DFT results

According to r2SCAN on r2SCAN+rVV10 geometries, adsorbed atomic S on pristine TiN (100) facet (surface coverage 0.86 nm⁻²) (remark: a bond of the surface opens) has a work function with the adsorbate of 3.94 eV.

At the PBEsol ΔSCF on r2SCAN+rVV10 geometries level, a C atom (in a molecule with no bond to the surface; bonded to O and 2 C; one of 2 alike) of intact adsorbed hexafluoroacetylacetone (enol) on a-SiO2 (4.1 Si-CH3/nm²) (surface coverage 0.69 nm⁻²) (remark: not checked against measurements; one small patch, and a learned potential made the glass; at best metastable, as a reacted form is lower) shows a core-level C 1s binding-energy shift (relative to C bonded to O and 2 C in gaseous Hhfac, a mean over 2 such atoms) of -1.38 eV.

At the DD-RSH-CAM level, a B-on-Zr substitution in orthorhombic ZrPbO3 (remark: this charge state isn't settled) shows a distance from the B atom to its nearest neighbour, O (charge +1) of 1.38 Å, a displacement of the B atom from the lattice site (charge +1) of 1.19 Å, a distance from the B atom to its nearest neighbour, O (charge -1) of 1.38 Å, a displacement of the B atom from the lattice site (charge -1) of 1.12 Å, a distance from the B atom to its nearest neighbour, O (charge -5) of 1.35 Å and a displacement of the B atom from the lattice site (charge -5) of 1.37 Å.

At the DD-r2SCAN level, a Se-on-O substitution in bixbyite In2O3 (total magnetic moment 1 μB for q = +5 and 0 μB for q = +4) (remark: it has rearranged away from the named sites; one charge is never the lowest (negative U); an unsure charge correction) shows a mass-weighted displacement ΔQ between the charge states (+5/+4) of 3.77 amu^½ Å and a largest displacement of an atom between the charge states (+5/+4) of 0.25 Å.